Within r2SCAN+SOC, Sn5Ge2Si3 (R3m) is found to have a density of states within about 0.4 eV of the Fermi level of 0.127 states/eV per atom. Within PBE, a (11-20)-oriented PtAgCu3 surface (R3m) (6.8 Å film) is found to have a mean distance to the nearest neighbour of 2.526 Å, a distance between the film's outermost nuclei of 5.900 Å and a shortest distance between two atoms of 2.432 Å. a (100)-oriented SrPd2As2 surface (I4/mmm) (6.5 Å film) was studied in r²SCAN, where its mean distance to the nearest neighbour equals 2.624 Å, its distance between the film's outermost nuclei equals 4.695 Å and its shortest distance between two atoms equals 2.453 Å. Within PBE, a neutral W vacancy (V(W)) in ZrW2 (I41/amd) (under -2.4% of biaxial strain in the (001) plane, 24-atom cell) is found to have a mean outward shift of the defect site's first shell of neighbours of -0.079 Å and a largest shift of a host atom of 0.104 Å. Within PBEsol, Ga-site Ge (Ge(Ga)) (site 2 of 5) in Ga5Al2As7 (Cm) (1 in 15) is found to have a calculated widest gap near the Fermi level of 0.270 eV and a calculated gap between filled and empty levels of 0.000 eV. Within PBEsol, Si3Ge3N8 (C2) (remark: doubtful) is found to have a hole mass (harmonic mean over directions) of 1.348 m_e. The (001) surface of MgC2 (I4/mmm) (16.9 Å film) was studied in r²SCAN, where its calculated band gap equals 2.34 eV. Ba2ZrTiO6 (Fm-3m) was studied in PBE, where its density equals 6.048 g/cm³, its mean distance to the nearest neighbour equals 2.197 Å, its lattice constant a equals 8.242 Å, its mean distance from Zr to its 6 nearest neighbours equals 2.118 Å and its mean distance from Ti to its 6 nearest neighbours equals 2.003 Å. Sn-site Sb (Sb(Sn)) (site 2 of 2) in MgZnSn2O6 (R3) (1 in 8) was studied in PBEsol, where its lattice constant a equals 5.309 Å, its lattice constant c equals 14.12 Å, its mean distance from the doped site to its 6 nearest neighbours equals 2.050 Å and its change in volume per atom equals 0.952 %. A neutral S vacancy (V(S)) (next to 4 N, 2 S, 2 Se and 5 Ta) in Ta4N4SeS3 (I4mm) (24-atom cell) was studied in PBEsol, where its mean outward shift of the defect site's first shell of neighbours equals -0.055 Å and its largest shift of a host atom equals 0.218 Å. Co2NiSi6 (P-3m1) was studied in r²SCAN, where its density of states within about 0.4 eV of the Fermi level equals 0.235 states/eV per atom. Within LDA, Rh3Pb2Se2 (R-3m) is found to have a density of states within about 0.4 eV of the Fermi level of 0.503 states/eV per atom. A neutral Si vacancy (V(Si)) (site 7 of 7) in Si7Ge (Cm) (32-atom cell, Ge-rich) was studied in PBEsol (remark: doubtful: the cell, or its vacuum, may be too small for this result), where its formation energy equals 2.67 eV. Gd2O2Se (P-3m1) was studied in PBEsol, where its largest spin moment on one atom equals 6.776 μB. HfMoZrTiO8 (P2) was studied in PBEsol, where its density of states within about 0.4 eV of the Fermi level equals 0.321 states/eV per atom, its spin polarisation near the Fermi level equals 79.82 %, its largest spin moment on one atom equals 1.421 μB and its energy of mixing from Hf2ZrTiO8 and Mo2ZrTiO8 in the C222 structure equals 27.80 meV/atom. Within PBEsol, Ti2SnSiO8 (I-4m2) is found to have a mean electronic relative permittivity of 6.315, a long-wavelength refractive index (mean over directions) of 2.513 and a birefringence (extraordinary less ordinary index) of 0.040.